First-principles data

titanium trialuminide (TiAl₃) [I4/mmm], La in solid solution, chemical-potential range limited by precipitation of the pure elements or by vacancies forming spontaneously, without other compounds as competing phases | r2SCAN meta-GGA (remark: this method missed its lab check) | Ti-rich equilibrium activation enthalpy of diffusion via V_Al, with its most stable site as the zero of energy: 2.76 eV | Al-rich equilibrium activation enthalpy of diffusion via V_Al, with its most stable site as the zero of energy: 4.74 eV
copper dialuminide (CuAl₂) [I4/mcm], Ta in solid solution, chemical-potential range limited by precipitation of the pure elements or by vacancies forming spontaneously, without other compounds as competing phases | PBEsol on r²SCAN geometries (remark: the same calculation in r2SCAN missed its lab check) | Cu-rich equilibrium activation enthalpy of diffusion via V_Al, with its most stable site as the zero of energy: 1.98 eV | Al-rich equilibrium activation enthalpy of diffusion via V_Al, with its most stable site as the zero of energy: 2.24 eV
nickel monoaluminide (NiAl) [Pm-3m], Mo in solid solution, chemical-potential range limited by precipitation of the pure elements or by vacancies forming spontaneously, without other compounds as competing phases | PBEsol on r²SCAN geometries (remark: the same calculation in r2SCAN missed its lab check) | Ni-rich equilibrium activation enthalpy of diffusion via V_Al, with its most stable site as the zero of energy: 2.87 eV | Al-rich equilibrium activation enthalpy of diffusion via V_Al, with its most stable site as the zero of energy: 5.20 eV
Al3Sc [Pm-3m], dissolved Nb, rich limits set by the pure elements or spontaneous vacancies, ignoring other compounds | RPBE on r²SCAN geometries (remark: the same calculation in r2SCAN missed its lab check; this route is in doubt) | Al-rich equilibrium activation enthalpy of diffusion via V_Al, with its most stable site as the zero of energy: 4.56 eV | Sc-rich equilibrium activation enthalpy of diffusion via V_Al, with its most stable site as the zero of energy: 1.98 eV